Simulation summary

formula, space group, system, theory, result
Cu3 Mg2 Si1, P63/mmc, -, DFT (PBE), V/N 14.4 Å³/atom
Br1 Ca2 Mn1 O3, Cmcm, -, DFT (PBE), ρ_calc 4.01 g cm⁻³; energy relative to the most stable decomposition products -27 meV/atom; cohesive energy 5.00 eV per atom
Co1 Li3 O4, Cmmm, element: Co, PBEsol+U+V (U and V by linear response), largest atomic magnetic moment from PBEsol+U+V 1.58 Bohr magnetons
Al2 Ce1 O6 Pr1, R32, -, DFT (PBE), formation enthalpy -3.18 eV per atom
Ca2 O8 Pt3, R-3m, -, hybrid DFT (HSE06), theoretical E_g^dir 3.15 eV; ρ_calc 7.74 g cm⁻³; energy relative to the most stable decomposition products -52 meV/atom
I8 La9 Mn2, P-3m1, -, DFT (PBE), ρ_calc 6.58 g cm⁻³; energy relative to the most stable decomposition products 15 meV/atom; cohesive energy 3.86 eV per atom; electronic DOS g(E_F) 0.56 per eV per atom
Be2 Cr1 N4 Sr1, P31c, compare: mixture, RPBE, volume calculated with the RPBE functional 12.54 Å³/atom; RPBE enthalpy of formation ΔH_f at 0 K -0.679 eV per atom
O7 Rb2 Sn1 Ta2, Fmm2, -, DFT (r2SCAN), magnetization M 0.00 μB/atom
As4 Ca1 Fe4 Rb1, P4/mmm, -, DFT (r2SCAN), maximum local moment m_max 2.85 Bohr magnetons; saturation magnetization 0.00 T; absolute value of the spin polarization at E_F 0.0 %; energy gain of the FM state over the most stable alternative spin configuration -163 meV per magnetic atom
NaAuTe4, P2/c, -, r2SCAN+rVV10, shear modulus G 9 GPa; Young's modulus 23 GPa
MAB phase Mn2AlB2, Cmmm, -, "r2SCAN, under hydrostatic pressure", bulk modulus K under hydrostatic loading 130 GPa
ordered Hf0.5Zr0.5Ge2, Amm2, -, DFT (r2SCAN), magnetization M 0.00 μB/atom
KGeTaS5, P-1, -, hybrid DFT (HSE06), theoretical E_g^dir 1.55 eV
Cl6 Si1 Tl2, P63mc, -, r2SCAN+rVV10, formation enthalpy -1.33 eV per atom
RbAuBr4, P21/c, -, hybrid DFT (HSE06), theoretical electronic band gap 2.43 eV
Al1 Nd1 O6 Te1, P-31c, -, r2SCAN+rVV10, ρ_calc 5.83 g cm⁻³; energy relative to the most stable decomposition products -8 meV/atom